{"formula": "hafnium titanium bismuth arsenide Hf₃TiBi₂As₂", "sg": "P3m1", "xc": "r²SCAN", "compression modulus [GPa]": 110}
{"formula": "Fe3PtPd4", "sg": "Pmmm", "xc": "PET-OMat-S (machine-learned potential)", "compression modulus [GPa]": 142}
{"formula": "MoTi₃C₃N", "sg": "R3m", "xc": "PET-MAD-S 1.6 (machine-learned potential)", "compression modulus [GPa]": 261}
{"formula": "Sn₂HfSSe₅", "sg": "P3m1", "xc": "PET-OMat-S+D3(BJ) (machine-learned potential)", "compression modulus [GPa]": 34}